DFT results

formula, space group, system, theory, result
Rh2AgSe4, "I41/amd, No. 141", "I on the Se site, 1 out of 16", PBEsol, DOS near EF (about ±0.4 eV) 0.452 states/eV per atom
InAl2GaAs2P2, "Pmm2, No. 25", -, PET-OMat-S (machine-learned potential), volume 23.5 Å3/atom